Simulation summary

DFT (r2SCAN) gives the 197Au Mössbauer spectrum of Hf2ZrAuN (P4/mmm) a nuclear quadrupole splitting of Au of 0.38 mm/s, an electric field gradient V_zz at Au of 3.62 ×10²¹ V/m² and an EFG asymmetry parameter η at the Au site of 0.00.
DFT (r2SCAN) gives Ir-193 Moessbauer spectrometry of Ir1 Ta1 Ti4 (C2/m) a nuclear quadrupole splitting of Ir of 1.10 mm/s, an electric field gradient V_zz at Ir of 6.78 ×10²¹ V/m² and an EFG asymmetry parameter η at the Ir site of 0.58.
DFT (r2SCAN) gives Ir-193 Moessbauer spectrometry of Co1 Ir1 La8 Pt2 (P2/m) a nuclear quadrupole splitting of Ir of 4.07 mm/s, an electric field gradient V_zz at Ir of 25.1 ×10²¹ V/m² and an EFG asymmetry parameter η at the Ir site of 0.58.
DFT (r2SCAN) predicts that Au-197 Moessbauer spectrometry of Au1 Pd9 Ta2 (P4/mmm) has a nuclear quadrupole splitting of Au of 0.44 mm/s, an electric field gradient V_zz at Au of 4.19 ×10²¹ V/m² and an EFG asymmetry parameter η at the Au site of 0.00.
DFT (r2SCAN) predicts that Au-197 Moessbauer spectrometry of Au2 Ir1 Y5 (Pbam) has a nuclear quadrupole splitting of Au of -2.95 mm/s, an electric field gradient V_zz at Au of -26.9 ×10²¹ V/m² and an EFG asymmetry parameter η at the Au site of 0.46.
DFT (r2SCAN) gives the 193Ir Mössbauer spectrum of CaScIrO6 (P-31c) a nuclear quadrupole splitting of Ir of 1.36 mm/s, an electric field gradient V_zz at Ir of 8.83 ×10²¹ V/m² and an EFG asymmetry parameter η at the Ir site of 0.00.
DFT (r2SCAN) gives Ir-193 Moessbauer spectrometry of Ir1 Sr2 Zn3 (Fmmm) a nuclear quadrupole splitting of Ir of 2.45 mm/s, an electric field gradient V_zz at Ir of 15.6 ×10²¹ V/m² and an EFG asymmetry parameter η at the Ir site of 0.36.
DFT (r2SCAN) gives Au-197 Moessbauer spectrometry of Au2 Ga1 Hf1 (I4/mmm) a nuclear quadrupole splitting of Au of -0.09 mm/s, an electric field gradient V_zz at Au of -0.81 ×10²¹ V/m² and an EFG asymmetry parameter η at the Au site of 0.00.
DFT (r2SCAN) predicts that Au-197 Moessbauer spectrometry of Au1 Cu1 Ni1 Zn1 (Pmmm) has a nuclear quadrupole splitting of Au of 1.65 mm/s, an electric field gradient V_zz at Au of 14.4 ×10²¹ V/m² and an EFG asymmetry parameter η at the Au site of 0.71.
DFT (r2SCAN) predicts that Ir-193 Moessbauer spectrometry of In5 Ir1 La3 (P-62m) has a nuclear quadrupole splitting of Ir of -0.90 mm/s, an electric field gradient V_zz at Ir of -5.85 ×10²¹ V/m² and an EFG asymmetry parameter η at the Ir site of 0.00.
r2SCAN+rVV10 gives Au-197 Moessbauer spectrometry of As1 Au1 Se1 (P2_1/c) a nuclear quadrupole splitting of Au of 3.07 mm/s, an electric field gradient V_zz at Au of 28.7 ×10²¹ V/m² and an EFG asymmetry parameter η at the Au site of 0.20.
DFT (r2SCAN) gives the 197Au Mössbauer spectrum of PdPtAuIn (Pmmm) a nuclear quadrupole splitting of Au of -1.70 mm/s, an electric field gradient V_zz at Au of -15.5 ×10²¹ V/m² and an EFG asymmetry parameter η at the Au site of 0.46.
DFT (r2SCAN) predicts that the 193Ir Mössbauer spectrum of RuIrTe4 (P2/m) has a nuclear quadrupole splitting of Ir of -1.63 mm/s, an electric field gradient V_zz at Ir of -9.94 ×10²¹ V/m² and an EFG asymmetry parameter η at the Ir site of 0.62.
DFT (r2SCAN) gives Au-197 Moessbauer spectrometry of Au1 Bi5 Na2 O11 (P4/mbm) a nuclear quadrupole splitting of Au of 3.30 mm/s, an electric field gradient V_zz at Au of 31.1 ×10²¹ V/m² and an EFG asymmetry parameter η at the Au site of 0.00.
DFT (r2SCAN) predicts that Ir-193 Moessbauer spectrometry of Ce2 Ir2 Pb1 (P4/mbm) has a nuclear quadrupole splitting of Ir of 4.21 mm/s, an electric field gradient V_zz at Ir of 26.8 ×10²¹ V/m² and an EFG asymmetry parameter η at the Ir site of 0.34.
r2SCAN+rVV10 gives Au-197 Moessbauer spectrometry of Au1 K2 Se4 Ta1 (Fddd) a nuclear quadrupole splitting of Au of -1.43 mm/s, an electric field gradient V_zz at Au of -13.4 ×10²¹ V/m² and an EFG asymmetry parameter η at the Au site of 0.12.
DFT (r2SCAN) predicts that the 193Ir Mössbauer spectrum of SrRhIrSn2 (P4/nmm) has a nuclear quadrupole splitting of Ir of -1.13 mm/s, an electric field gradient V_zz at Ir of -7.33 ×10²¹ V/m² and an EFG asymmetry parameter η at the Ir site of 0.00.
DFT (r2SCAN) gives the 193Ir Mössbauer spectrum of ThIr3B2 (P6/mmm) a nuclear quadrupole splitting of Ir of 1.76 mm/s and an electric field gradient V_zz at Ir of 10.2 ×10²¹ V/m².
DFT (r2SCAN) gives the 193Ir Mössbauer spectrum of Y3Ir2 (R-3) a nuclear quadrupole splitting of Ir of -3.11 mm/s, an electric field gradient V_zz at Ir of -18.1 ×10²¹ V/m² and an EFG asymmetry parameter η at the Ir site of 0.84.
DFT (r2SCAN) gives the 197Au Mössbauer spectrum of ScHf2CuAu2Zn3 (Amm2) a nuclear quadrupole splitting of Au of 2.99 mm/s, an electric field gradient V_zz at Au of 28.1 ×10²¹ V/m² and an EFG asymmetry parameter η at the Au site of 0.19.
r2SCAN+rVV10 gives the 197Au Mössbauer spectrum of AgAuSb4 (P21/c) a nuclear quadrupole splitting of Au of -0.20 mm/s, an electric field gradient V_zz at Au of -1.77 ×10²¹ V/m² and an EFG asymmetry parameter η at the Au site of 0.56.
DFT (r2SCAN) predicts that the 193Ir Mössbauer spectrum of IrO2 (P42/mnm) has a nuclear quadrupole splitting of Ir of -2.32 mm/s, an electric field gradient V_zz at Ir of -13.9 ×10²¹ V/m² and an EFG asymmetry parameter η at the Ir site of 0.72.
DFT (r2SCAN) gives the 197Au Mössbauer spectrum of PtCu4Au (Immm) a nuclear quadrupole splitting of Au of -2.94 mm/s, an electric field gradient V_zz at Au of -27.7 ×10²¹ V/m² and an EFG asymmetry parameter η at the Au site of 0.07.
DFT (r2SCAN) predicts that Au-197 Moessbauer spectrometry of Au2 Sr3 Zn3 (Cmcm) has a nuclear quadrupole splitting of Au of 2.52 mm/s, an electric field gradient V_zz at Au of 23.7 ×10²¹ V/m² and an EFG asymmetry parameter η at the Au site of 0.10.
r2SCAN+rVV10 predicts that Au-197 Moessbauer spectrometry of C20H15AuN2Sn (C2/c) has a nuclear quadrupole splitting of Au of -9.79 mm/s, an electric field gradient V_zz at Au of -92.1 ×10²¹ V/m² and an EFG asymmetry parameter η at the Au site of 0.13.
DFT (r2SCAN) predicts that Ir-193 Moessbauer spectrometry of Ir1 Pd5 Ti2 (Pbam) has a nuclear quadrupole splitting of Ir of -1.78 mm/s, an electric field gradient V_zz at Ir of -11.4 ×10²¹ V/m² and an EFG asymmetry parameter η at the Ir site of 0.24.
r2SCAN+rVV10 predicts that the 197Au Mössbauer spectrum of Cs6Au2Br3Cl (C2/m) has a nuclear quadrupole splitting of Au of 0.03 mm/s, an electric field gradient V_zz at Au of 0.31 ×10²¹ V/m² and an EFG asymmetry parameter η at the Au site of 0.22.
DFT (r2SCAN) gives the 193Ir Mössbauer spectrum of YRuIr2B (P4/mmm) a nuclear quadrupole splitting of Ir of -2.52 mm/s, an electric field gradient V_zz at Ir of -15.1 ×10²¹ V/m² and an EFG asymmetry parameter η at the Ir site of 0.73.
DFT (r2SCAN) gives the 193Ir Mössbauer spectrum of NdIrP (I41md) a nuclear quadrupole splitting of Ir of 6.08 mm/s, an electric field gradient V_zz at Ir of 39.2 ×10²¹ V/m² and an EFG asymmetry parameter η at the Ir site of 0.19.
DFT (r2SCAN) predicts that the 193Ir Mössbauer spectrum of YIr2Al2 (I4/mmm) has a nuclear quadrupole splitting of Ir of -4.03 mm/s, an electric field gradient V_zz at Ir of -26.1 ×10²¹ V/m² and an EFG asymmetry parameter η at the Ir site of 0.00.
DFT (r2SCAN) gives Ir-193 Moessbauer spectrometry of Hf1 Ir1 Pt1 (Cmcm) a nuclear quadrupole splitting of Ir of -2.14 mm/s, an electric field gradient V_zz at Ir of -13.7 ×10²¹ V/m² and an EFG asymmetry parameter η at the Ir site of 0.23.
DFT (r2SCAN) predicts that Ir-193 Moessbauer spectrometry of Ir4 Sc5 Si10 (P4/mbm) has a nuclear quadrupole splitting of Ir of -1.50 mm/s, an electric field gradient V_zz at Ir of -9.60 ×10²¹ V/m² and an EFG asymmetry parameter η at the Ir site of 0.28.